First-principles data

Compound, Symmetry, System, Method, Remark, Result, experiment
zinc blende GaAs, F-43m, "Sn substituting for As (Sn_As), charge -1, no free-carrier scattering, 1e20 defects/cm³", PBEsol (partly with r2SCAN force constants) + T-matrix and Boltzmann transport, the same calculation in r2SCAN missed its lab check on dopants that give free carriers; the defect's scattering is probably a little low, lattice thermal conductivity κL at 200 K 38.6 W/m·K; lattice thermal conductivity κL at 400 K 19.7 W/m·K; lattice thermal conductivity κL at 600 K 13.1 W/m·K, -
rutile SnO2, P42/mnm, "Mo on Sn's site, charge +2, no free-carrier scattering, 1e20 defects/cm³, averaged over directions", PBEsol (partly with r2SCAN force constants) + T-matrix and Boltzmann transport, the same calculation in r2SCAN missed its lab check on dopants that give free carriers; the defect's scattering is probably a little low; the change in the bonds probably reaches beyond the atoms calculated, lattice thermal conductivity κL at 200 K 39.7 W/m·K; lattice thermal conductivity κL at 400 K 20.9 W/m·K; lattice thermal conductivity κL at 600 K 14.2 W/m·K, -
ZnInGaO4, R3m, "Mg substituting for Ga (Mg_Ga), ordered model, charge -1, no free-carrier scattering, 1e20 defects/cm³, averaged over directions", PBEsol (partly with r2SCAN force constants) + T-matrix and Boltzmann transport, "the same calculation in r2SCAN missed its lab check on dopants that give free carriers; the defect's scattering is probably a little low; the real, disordered material conducts heat much less well", lattice thermal conductivity κL at 200 K 38.2 W/m·K; lattice thermal conductivity κL at 400 K 15.7 W/m·K; lattice thermal conductivity κL at 600 K 9.80 W/m·K, -
alpha-Al2O3, R-3c, "P on Al's site, neutral, 1e20 defects/cm³, averaged over directions", PBEsol (partly with r2SCAN force constants) + T-matrix and Boltzmann transport, the same calculation in r2SCAN missed its lab check, lattice thermal conductivity κL at 200 K 48.3 W/m·K; lattice thermal conductivity κL at 400 K 21.2 W/m·K; lattice thermal conductivity κL at 600 K 14.3 W/m·K, -
4H-SiC, P63mc, "Si vacancy, 4H polytype, hexagonal (h) Si site, charge +2, no free-carrier scattering, 1e20 defects/cm³, averaged over directions", PBEsol (partly with r2SCAN force constants) + T-matrix and Boltzmann transport, "the same calculation in r2SCAN missed its lab check on dopants that give free carriers; the defect's scattering is probably a little low; the change in the bonds probably reaches beyond the atoms calculated; from a small supercell, whose images affect the defect strongly; a lower structure may have been missed; this charge state may not be the stable one; sensitive to a small gap between the defect's levels", lattice thermal conductivity κL at 200 K 190 W/m·K; lattice thermal conductivity κL at 400 K 98.7 W/m·K; lattice thermal conductivity κL at 600 K 71.9 W/m·K, -
C, Fd-3m, "substitutional Te atom (Te_C), charge -1, 1 unpaired electron, Te relaxed off the site, no free-carrier scattering, 1e20 defects/cm³", HSE06 (partly with r2SCAN force constants) + T-matrix and Boltzmann transport, "the same calculation in r2SCAN missed its lab check on dopants that give free carriers; leaves out scattering by the defect's spin or reorientation; from a small supercell, whose images affect the defect strongly", lattice thermal conductivity κL at 200 K 561 W/m·K; lattice thermal conductivity κL at 400 K 322 W/m·K; lattice thermal conductivity κL at 600 K 306 W/m·K, -
wurtzite GaN, P63mc, "Rh substituting for Ga (Rh_Ga), charge +2, no free-carrier scattering, 1e20 defects/cm³, averaged over directions", HSE06 (partly with r2SCAN force constants) + T-matrix and Boltzmann transport, "the same calculation in r2SCAN missed its lab check on dopants that give free carriers; the defect's scattering is probably a little low; from a small supercell, whose images affect the defect strongly", lattice thermal conductivity κL at 200 K 213 W/m·K; lattice thermal conductivity κL at 400 K 102 W/m·K; lattice thermal conductivity κL at 600 K 70.3 W/m·K, -
c-In2O3, -, "In vacancy, C2-symmetric In site, charge -3, no free-carrier scattering, 1e20 defects/cm³", HSE06 (partly with r2SCAN force constants) + T-matrix and Boltzmann transport, the same calculation in r2SCAN missed its lab check on dopants that give free carriers; the defect's scattering is probably a little low; the change in the bonds probably reaches beyond the atoms calculated; a lower structure may have been missed; this charge state may not be the stable one, lattice thermal conductivity κL at 200 K 14.8 W/m·K; lattice thermal conductivity κL at 400 K 7.68 W/m·K; lattice thermal conductivity κL at 600 K 5.48 W/m·K, -
MgO, Fm-3m, "Se on O's site, neutral, 1e20 defects/cm³", r2SCAN + T-matrix and Boltzmann transport, this method missed its lab check, lattice thermal conductivity κL at 200 K 54.0 W/m·K; lattice thermal conductivity κL at 400 K 28.8 W/m·K; lattice thermal conductivity κL at 600 K 19.6 W/m·K, -
cubic InP, F-43m, -, HSE06 (partly with r2SCAN force constants) + Boltzmann transport (3- and 4-phonon and isotope scattering), only informally compared with measurements, lattice thermal conductivity κL at 200 K 126 W/m·K; lattice thermal conductivity κL at 300 K 71.7 W/m·K; lattice thermal conductivity κL at 400 K 47.3 W/m·K; lattice thermal conductivity κL at 600 K 26.9 W/m·K, "thermal conductivity = 0.68 W/(cm K) (300 K, n-type)"
β-Ga2O3, -, "As substituting for O (As_O), threefold (two tetrahedral Ga neighbors) O site, charge -1, As relaxed off the site, no free-carrier scattering, 1e20 defects/cm³, averaged over directions", PBEsol (partly with r2SCAN force constants) + T-matrix and Boltzmann transport, the same calculation in r2SCAN missed its lab check on dopants that give free carriers; the defect's scattering is probably a little low, lattice thermal conductivity κL at 200 K 18.6 W/m·K; lattice thermal conductivity κL at 400 K 9.82 W/m·K; lattice thermal conductivity κL at 600 K 6.81 W/m·K, -
cubic BAs, F-43m, "Mo substituting for B (Mo_B), charge -1, no free-carrier scattering, 1e20 defects/cm³", PBEsol (partly with r2SCAN force constants) + T-matrix and Boltzmann transport, "the same calculation in r2SCAN missed its lab check on dopants that give free carriers; from a small supercell, whose images affect the defect strongly", lattice thermal conductivity κL at 200 K 165 W/m·K; lattice thermal conductivity κL at 400 K 108 W/m·K; lattice thermal conductivity κL at 600 K 86.1 W/m·K, -
zinc blende BP, F-43m, "O substituting for P (O_P), charge +1, no free-carrier scattering, 1e20 defects/cm³", HSE06 (partly with r2SCAN force constants) + T-matrix and Boltzmann transport, the same calculation in r2SCAN missed its lab check on dopants that give free carriers, lattice thermal conductivity κL at 200 K 362 W/m·K; lattice thermal conductivity κL at 400 K 174 W/m·K; lattice thermal conductivity κL at 600 K 124 W/m·K, -
wurtzite AlN, P63mc, "interstitial O (O_i), charge +1, 1 unpaired electron, no free-carrier scattering, 1e20 defects/cm³, averaged over directions", PBEsol (partly with r2SCAN force constants) + T-matrix and Boltzmann transport, the same calculation in r2SCAN missed its lab check on dopants that give free carriers; the defect's scattering is probably a little low; leaves out scattering by the defect's spin or reorientation, lattice thermal conductivity κL at 200 K 238 W/m·K; lattice thermal conductivity κL at 400 K 119 W/m·K; lattice thermal conductivity κL at 600 K 82.5 W/m·K, -
diamond-cubic Ge, Fd-3m, "Br on Ge's site, charge +1, no free-carrier scattering, 1e20 defects/cm³", PBEsol (partly with r2SCAN force constants) + T-matrix and Boltzmann transport, "the same calculation in r2SCAN missed its lab check on dopants that give free carriers; rough, as its electronic state depends on the k-points; the host's gap nearly or wholly closes in this functional", lattice thermal conductivity κL at 200 K 33.5 W/m·K; lattice thermal conductivity κL at 400 K 19.9 W/m·K; lattice thermal conductivity κL at 600 K 14.1 W/m·K, -
zinc-blende GeSi, F-43m, "interstitial Cu, ordered model, charge +1, no free-carrier scattering, 1e20 defects/cm³", PBEsol (partly with r2SCAN force constants) + T-matrix and Boltzmann transport, "the same calculation in r2SCAN missed its lab check on dopants that give free carriers; the real, disordered material conducts heat much less well", lattice thermal conductivity κL at 200 K 60.2 W/m·K; lattice thermal conductivity κL at 400 K 34.4 W/m·K; lattice thermal conductivity κL at 600 K 25.1 W/m·K, -
rutile GeO2, P42/mnm, "C substituting for O (C_O), neutral, 1e20 defects/cm³, averaged over directions", HSE06 (partly with r2SCAN force constants) + T-matrix and Boltzmann transport, the same calculation in r2SCAN missed its lab check; the change in the bonds probably reaches beyond the atoms calculated, lattice thermal conductivity κL at 200 K 75.0 W/m·K; lattice thermal conductivity κL at 400 K 33.0 W/m·K; lattice thermal conductivity κL at 600 K 21.3 W/m·K, -
zinc blende AlAs, -, "Ru substituting for Al (Ru_Al), charge +1, no free-carrier scattering, 1e20 defects/cm³", r2SCAN + T-matrix and Boltzmann transport, this method missed its lab check on dopants that give free carriers; the defect's scattering is probably a little low, lattice thermal conductivity κL at 200 K 62.3 W/m·K; lattice thermal conductivity κL at 400 K 35.7 W/m·K; lattice thermal conductivity κL at 600 K 25.3 W/m·K, -
diamond cubic Si, Fd-3m, "substitutional Pb atom (Pb_Si), neutral, 1e20 defects/cm³", HSE06 (partly with r2SCAN force constants) + T-matrix and Boltzmann transport, the same calculation in r2SCAN missed its lab check, lattice thermal conductivity κL at 200 K 79.9 W/m·K; lattice thermal conductivity κL at 400 K 51.2 W/m·K; lattice thermal conductivity κL at 600 K 38.2 W/m·K, -
zinc blende BN, -, "interstitial O (O_i), neutral, 1e20 defects/cm³", PBEsol (partly with r2SCAN force constants) + T-matrix and Boltzmann transport, "the same calculation in r2SCAN missed its lab check; from a small supercell, whose images affect the defect strongly", lattice thermal conductivity κL at 200 K 710 W/m·K; lattice thermal conductivity κL at 400 K 355 W/m·K; lattice thermal conductivity κL at 600 K 289 W/m·K, -
monoclinic HfO2, P21/c, "C substituting for Hf (C_Hf), charge -4, C relaxed off the site, like an interstitial beside a vacancy, no free-carrier scattering, 1e20 defects/cm³, averaged over directions", PBEsol (partly with r2SCAN force constants) + T-matrix and Boltzmann transport, the same calculation in r2SCAN missed its lab check on dopants that give free carriers; the defect's scattering is probably a little low; the host's anharmonic force constants fit less well than usual, lattice thermal conductivity κL at 200 K 11.2 W/m·K; lattice thermal conductivity κL at 400 K 6.78 W/m·K; lattice thermal conductivity κL at 600 K 5.05 W/m·K, -
zinc-blende InAs, F-43m, "Si on In's site, charge +1, no free-carrier scattering, 1e20 defects/cm³", HSE06 (partly with r2SCAN force constants) + T-matrix and Boltzmann transport, the same calculation in r2SCAN missed its lab check on dopants that give free carriers; the defect's scattering is probably a little low, lattice thermal conductivity κL at 200 K 28.2 W/m·K; lattice thermal conductivity κL at 400 K 14.7 W/m·K; lattice thermal conductivity κL at 600 K 9.62 W/m·K, -
wurtzite ZnO, P63mc, "Nb substituting for Zn (Nb_Zn), charge +3, no free-carrier scattering, 1e20 defects/cm³, averaged over directions", HSE06 (partly with r2SCAN force constants) + T-matrix and Boltzmann transport, the same calculation in r2SCAN missed its lab check on dopants that give free carriers; the defect's scattering is probably a little low; the change in the bonds probably reaches beyond the atoms calculated, lattice thermal conductivity κL at 200 K 39.4 W/m·K; lattice thermal conductivity κL at 400 K 21.4 W/m·K; lattice thermal conductivity κL at 600 K 14.8 W/m·K, -